Calculated properties

cubic Au1 In1 Li2 (F-43m)
functional: PBEsol + Boltzmann transport with electron-phonon scattering
remark: the same calculation in r2SCAN missed its lab check
phonon-limited electrical resistivity at 295 K: 8.70 μΩ·cm
electron mean free path λ at 295 K, from the ρλ product and the phonon-limited resistivity: 11.1 nm

C54 titanium disilicide (Fddd), lattice parameters ordered a < b < c
functional: PBEsol + Boltzmann transport
remark: the same calculation in r2SCAN missed its lab check
a-axis phonon-limited resistivity at 295 K: 9.80 μΩ·cm
phonon-limited electrical resistivity along b at 295 K: 11.0 μΩ·cm
electron-phonon resistivity at 295 K along [001]: 11.2 μΩ·cm
phonon-limited electrical resistivity at 295 K, averaged over directions: 10.6 μΩ·cm

cubic Ag2 Al1 Li1 (Fm-3m)
functional: PBEsol + Boltzmann transport with electron-phonon scattering
remark: the same calculation in r2SCAN missed its lab check
phonon-limited electrical resistivity at 295 K: 4.60 μΩ·cm
electron mean free path λ at 295 K, from the ρλ product and the phonon-limited resistivity: 18.8 nm

tetragonal palladium oxide
functional: r2SCAN + Boltzmann transport with electron-phonon scattering
remark: this method missed its lab check; it has a gap, or nearly one, in some functional, so may be no metal
a-axis phonon-limited resistivity at 295 K: 25.7 μΩ·cm
electron-phonon resistivity at 295 K along [001]: 50.8 μΩ·cm
phonon-limited ρ (295 K, from direction-averaged σ): 30.8 μΩ·cm
electron mean free path λ at 295 K, from the ρλ product and the phonon-limited resistivity: 21.0 nm